DFT results

[hybrid DFT (HSE06)] monoclinic hafnium(IV) oxide, nitrogen-fluorine pair (N_O–F_O), charge +1, spin 1/2, on the O site with 3 Hf at a mean 2.08 Å and the O site with 3 Hf at a mean 2.08 Å, about C1 symmetry, nucleus: O with 3 Hf at 2.06 to 2.16 Å, 2.75 Å from the atom with the most spin (remark: this charge is never the stable one): PAW-sphere p spin population of the atom = 0.016 electrons
[HSE06 ΔSCF on r²SCAN geometries] amorphous Ga2O3 (a-Ga2O3), O atom (neighbours Ga at 1.84 Å (which has 4 O), Ga at 1.88 Å (4 O), Ga at 1.95 Å (5 O); 2.58 Å from the defect) at interstitial H (charge -1; as H on metal; nearest metals Ga at 1.6 Å, Ga at 2.5 Å, Ga at 2.6 Å, Ga at 2.8 Å and Ga at 3.7 Å) (remark: not checked against measurements; a learned potential made the glass; usually not the lowest form at this charge; includes a lasting rearrangement of the glass; without the cell's charged background, about 0.2 eV higher per unit of positive charge): ΔBE(O 1s) relative to the O mean in the defect-free film = 0.14 eV
[r²SCAN ΔSCF on r²SCAN+rVV10 geometries] β-Si3N4(0001) with 6.0 NH2 and 6.0 NH per nm², surface N atom (bonded to 2 H, and to N of the adsorbate; accepting an H bond from N; 0.7 Å above the adsorbate-free surface's top heavy atom) beside reacted NH (turned into H3N2 (with NH2 from the slab, on Si)), coverage 0.67 per nm² (remark: its lab check passed, but had no case like this; other products may be lower): N 1s core ionization energy (relative to the vacuum level of the surface with no adsorbate, calibrated using one experimental peak) = 404.01 eV, ΔBE(N 1s) vs. the substrate peak = 3.59 eV, initial-state contribution to the N 1s core-level shift relative to the substrate peak = 2.35 eV, N 1s core-level shift from the substrate line (final-state part only) = 1.24 eV
[r²SCAN+rVV10] ZrO2:Zn (Pca2₁, 3.12% cation-site substitution, 1.56% of O sites vacant for charge balance), (111) film, +2% biaxial strain, Zr31ZnO63 SQS cell, single domain, axis 1 = long axis, axis 3 ∥ P (fluorite reference) (remark: not checked against measurements): piezoelectric coefficient e33 = -1.30 C/m², piezoelectric coefficient e31 = -2.28 C/m², piezoelectric coefficient e32 = -2.10 C/m², piezoelectric coefficient e15 = -0.30 C/m², piezoelectric coefficient e24 = 0.77 C/m²
[HSE06 on r²SCAN geometries] InGaZnO4 (amorphous, low density, 5.53 g/cm³), H atom (of a hydroxyl; nearest O at 0.967 and 2.50 Å; its O has Zn at 2.05 Å (which has 4 O), In at 2.12 Å (5 O)) at interstitial H (charge +1; as a hydroxyl; nearest metals In at 2.5 Å, Zn at 2.6 Å, Zn at 2.8 Å, Ga at 2.9 Å and Zn at 3.2 Å) (remark: such values missed their lab check, which had only other elements; a learned potential made the glass): C_Q (e²qQ/h) of ²H = 0.305 MHz, electric-field-gradient (EFG) asymmetry η = 0.04
[RPBE on rescaled rev-vdW-DF2 geometries] molybdenum substituted for one titanium atom lying 1.3 Å beneath the aluminum-terminated (110) surface of gamma TiAl, Miller indices in the 4-atom cell setting (remark: the same calculation in rev-vdW-DF2 missed its lab check on pure metals): formation energy of substitutional Mo on the Ti site (referenced to the elemental solids) = 0.31 eV, energy of segregation from the corresponding site 4.2 Å deep to this site (negative if favorable) = 0.02 eV
[ωB97X-D3(BJ)] gaseous ReI3, name: rhenium triiodide: harmonic frequency 1 of 6 (lowest to highest) = 4 cm⁻¹, harmonic frequency 2 of 6 (lowest to highest) = 45 cm⁻¹, harmonic frequency 3 of 6 (lowest to highest) = 60 cm⁻¹, harmonic frequency 4 of 6 (lowest to highest) = 185 cm⁻¹, harmonic frequency 5 of 6 (lowest to highest) = 240 cm⁻¹, harmonic frequency 6 of 6 (lowest to highest) = 256 cm⁻¹
[ωB97X-D3(BJ)] gaseous GeHI⁺, doublet, cation of: iodogermylene: zero-point energy = 0.176 eV
[r²SCAN+rVV10//rev-vdW-DF2] Ir(EtCp)(cod) adsorbed on Ir(111) precovered with 5.6 NH per nm², 1.61 nm² cell, cod: 1,5-cyclooctadiene (remark: the same calculation in rev-vdW-DF2 missed its lab check on clean surfaces; the layer has a lower arrangement that the search missed; the search may have missed a lower arrangement of the layer; it binds differently on the clean surface): coverage-induced change in adsorption energy from the clean surface (positive if weaker) = 0.24 eV
[scalar-relativistic r²SCAN] isolated Ar⁰–Ta⁰ atom pair, putative electronic ground state: energy of the next electron configuration found above the lowest at 1 Å separation = 0.66 eV, energy of the next electron configuration found above the lowest at 1.1 Å separation = 0.81 eV, energy of the next electron configuration found above the lowest at 1.2 Å separation = 0.20 eV, energy of the next electron configuration found above the lowest at 1.3 Å separation = 0.27 eV, energy of the next electron configuration found above the lowest at 1.4 Å separation = 0.55 eV, energy of the next electron configuration found above the lowest at 1.5 Å separation = 0.28 eV
[r²SCAN ΔSCF on r²SCAN+rVV10 geometries] O(2×2)/Ru(0001) surface with hcp-site O at 1/4 ML coverage, F atom (bonded to 3 Ru of the surface) of reacted SF4 (split into F3S (on Ru) and F (on Ru)), coverage = 0.99/nm2 (remark: its lab check passed, but had no case like this; other products may be lower): Fermi-referenced F 1s XPS binding energy calibrated to a single measured peak = 683.02 eV
[ωB97M-V//ωB97X-D3(BJ)] gaseous Pt(CO)2(PH3), name: dicarbonyl(phosphine)platinum: root-mean-square radius of the orbital emptied on vertical ionisation = 1.9 Å
[r²SCAN with HSE06 band edges] anatase TiO2 [I41/amd], interstitial Co (remark: a lower state may be missing; less sure for a partly filled d or f shell; an unsure finite-size correction; the host's gap is unsure): E(5+/4+) - E_VBM = 0.52 eV, E_CBM - E(5+/4+) = 3.11 eV
[DFT-PBEsol] cubic rocksalt (B1) AlN with calcium and tantalum substituting 16.7% and 8.33% of the cations, respectively, cell and ions relaxed to zero stress, single Al36Ca8Ta4N48 SQS cell (remark: not checked against measurements): lattice parameter a = 4.246 Å
[HSE06-D3(BJ)//r²SCAN+rVV10] (101)-oriented α-cristobalite SiO2 with 4.9 single surface silanol groups per square nanometer, etch step (*O)SiF3 + H2S(g) → *OH + SiF3(SH)(g) (H2S breaking the last Si-O back bond; once the site has reacted with 2 HF), computational cell spanning 1.63 nm² in the surface plane: calculated E_gap (thin slab, incl. surface states, before reaction) = 7.73 eV, slab HOMO energy vs. vacuum before the reaction step = -9.20 eV, pre-reaction lowest unoccupied energy level of the slab with respect to vacuum = -1.47 eV, calculated HOMO–LUMO gap of the thin slab at the transition state, including surface states = 6.54 eV, calculated E_g (thin slab with surface states, after the step, any gaseous product desorbed) = 7.68 eV, slab HOMO energy vs. vacuum after reaction, with any gas-phase product removed = -8.99 eV
[DFT (r2SCAN)] interstitial O in amorphous In-Ga-Zn oxide (In:Ga:Zn = 1:1:2), at a site where it rests at charge 0 as a peroxide ion, with O bonded to Ga at 1.90 Å, In at 2.47 Å, and O bonded to Ga at 1.89 Å, Zn at 2.03 Å (remark: a learned potential made the glass; not checked against measurements, and a related check on crystals missed; the RPA puts such levels lower in energy; one site in one model; includes a lasting rearrangement of the glass): E_CBM - E(0/2-) = 0.59 eV
[DFT (r2SCAN)] non-crystalline In-Ga oxide of metal composition In:Ga = 1:2, O atom (bonded to 3 Ga; 3.86 Å from the defect) (the lower in coupling of 2 such) at interstitial H (charge -1; as H on metal; nearest metals Ga at 1.5 Å, In at 3.0 Å, In at 3.0 Å, Ga at 3.1 Å and Ga at 3.2 Å) (remark: such values missed their lab check; a learned potential made the glass; usually not the lowest form at this charge): oxygen-17 quadrupolar coupling C_Q = 3.62 MHz, electric-field-gradient (EFG) asymmetry η = 0.21
[ωB97M-V//ωB97X-D3(BJ)] removal of one neutral hydrogen atom from gaseous PH2(SH)⁻ to leave PH(SH)⁻ (remark: not checked against measurements): ΔE_diss(0 K) = 1.89 eV
[ωB97M(2)//PBE0-D3(BJ)] the gas-phase reaction Ru(Me-amd)2(CO)2 + NH3 → Ru(NH2)(Me-amd)(CO)2 + HMe-amd, Me-amd: N,N'-dimethylacetamidinato (remark: not checked against measurements): molar enthalpy of reaction, Δ_rH_m, at 298 K = 130.5 kJ mol⁻¹
[DFT (r2SCAN)] amorphous multicomponent oxide with In, Ga and Zn cations in a mole ratio of 3:2:1, Ga atom (bonded to 4 O; 3.15 Å from the defect) at interstitial H (charge +1; as a hydroxyl; nearest metals Ga at 2.4 Å, Ga at 2.7 Å, In at 2.8 Å, Ga at 3.1 Å and Ga at 3.4 Å) (remark: not checked against measurements; a learned potential made the glass; without the cell's charged background, about 0.2 eV higher per unit of positive charge; with the core hole its sign may differ): Ga 1s binding energy shift without final-state effects, relative to the Ga average in the defect-free film = 0.01 eV, initial-state Ga 1s core-level shift (CLS) from the same atom's binding energy in the pristine structure = 0.05 eV
[DFT (r2SCAN)] La replacing Hf in the TiN(001) / a-HfO2 / TiN(001) stack with 5.2 O atoms per nm² in excess, in a-HfO2, 5.8 Å from the outermost atomic plane of the electrode at interface 1, coordinated by 7 O, 8.6×10¹³ cm⁻² (remark: one site in one model; includes a wider rearrangement of the stack; not checked against measurements): energy to form the defect with electrons exchanged at the electrode Fermi level and atoms with dhcp lanthanum and hcp hafnium = 1.73 eV
[DFT (r2SCAN)] amorphous In-Ga-Zn oxide (In:Ga:Zn = 2:1:3), Zn atom (bonded to 4 O; 3.79 Å from the defect) at interstitial H (charge -1; as H on metal; nearest metals Ga at 1.7 Å, Zn at 2.0 Å, Zn at 2.4 Å, Zn at 2.8 Å and Zn at 3.2 Å) (remark: such values missed their lab check; a learned potential made the glass; usually not the lowest form at this charge): ⁶⁷Zn C_Q = 29.2 MHz, electric-field-gradient (EFG) asymmetry η = 0.76
[harmonic transition-state theory on r²SCAN+rVV10//rev-vdW-DF2] dissociation of adsorbed Mo(CH2CHCHCH2)2 into adsorbed Mo(CH2CHCHCH2)(CH2CHCHCH) and H on Mo(110) (remark: the same calculation in rev-vdW-DF2 missed its lab check on barriers; the barrier may be far too high, as the path may not begin at the reactant's lowest pose): lg(k_fwd/s⁻¹) at 200 °C = 3.5, lg(k_fwd/s⁻¹) at 300 °C = 5.2, lg(k_fwd/s⁻¹) at 400 °C = 6.4, log10(k_rev/s⁻¹) at 300 °C, per site at unit coverages = 0.3
[DFT (r2SCAN)] bcc Mo(110) / D022 Al3Hf(112) junction, bottom → top, 12:3 surface cells, ε_max = 0.8%, close-packed rows ∥ (remark: this method missed its lab check; an idealized interface): work of adhesion between the lower Mo and the upper Al3Hf = 4.13 J m⁻²
[vdW-DF2] SiMe2Cl2 adsorbed on bare cubic TaN(100), distorted, coverage 0.65 per nm², reacted: split into SiC2H6Cl (on Ta) and Cl (on Ta), 1 Si-Cl bond opened (remark: the same calculation in r2SCAN+rVV10 missed its lab check; the thin slab distorts; the surface is metastable, as it has a lower form; other products may be lower): reactive adsorption energy E_ads vs. gas-phase adsorbate (more negative = stronger binding) = -2.43 eV
[r²SCAN+rVV10] wz-AlN with a cation-site La concentration of 16.7%, cell and ions relaxed to zero stress, single Al40La8N48 SQS cell (remark: this method missed its lab check): ordinary component of the high-frequency dielectric tensor, E ⊥ c = 5.13, high-frequency dielectric constant parallel to the c axis = 5.25
[ωB97X-D3(BJ)] protolytic cleavage of a ligand from IrF6 by CH3CH(CH3)OH yielding Ir(CH3CH(CH3)O)F5 and HF in the gas phase: S(products) − S(reactants) at 298 K and 1 bar = -9.4 J/(mol K), ΔZPVE from reactants to products = -8.0 kJ mol⁻¹
[DD-r²SCAN] GaN (gallium mononitride), missing nitrogen atom (v_N), net magnetization 0 μB (q = +1), 1 μB (q = 0): total mass-weighted distortion ΔQ (+1/0) = 2.97 amu^½ Å, largest shift in atomic position between the relaxed +1 and 0 charge states = 0.16 Å
[PBE0-D3(BJ)//ωB97X-D3(BJ)] gas-phase dissociative electron attachment e⁻ + ZrMe3 → ZrMe2⁻ + CH3 (remark: not checked against measurements): thermodynamic threshold energy at 0 K = 2.53 eV
[PBE0-D3(BJ)//ωB97X-D3(BJ)] gas-phase dissociation GeHEt → GeH + C2H5 (remark: not checked against measurements): BDE at 0 K = 2.46 eV
[ωB97X-D3(BJ)] gaseous CCl2BrI⁻, doublet, anion of: bromodichloroiodomethane: C–Cl interatomic distance (central atom to ligand) = 1.755 Å, internuclear separation R(C–Br) = 1.930 Å, internuclear separation R(C–I) = 2.774 Å, Br-C-Cl bond angle = 110 °, Br-C-I bond angle = 109 °, Cl-C-Cl bond angle = 110 °
[transition-state theory on ωB97M-V//r²SCAN+rVV10] a-Ta2O5 (4.7 OH/nm²), reaction OH* + BuPO3H2 → O2P(OH)Bu* + H2O (BuPO3H2 = butylphosphonic acid), 1.27 nm² supercell, gas pressure 10 Pa (remark: r2SCAN+rVV10 missed its lab check on sticking probabilities; a higher saddle may lie on the way; a lower path may exist; one patch of a glass that a learned potential made; the slab has a lower form; with estimated vibrations): k_B T² d ln k/dT for the reaction from the adsorbed state at 250 °C = 0.16 eV, log10 of the surface reaction rate constant relative to the adsorbed state, k in s⁻¹, T = 250 °C = 12.1, log10 k_r (reverse reaction, k_r in s⁻¹) at 250 °C = 11.9, log10 of the reactive uptake coefficient at 250 °C = 0.0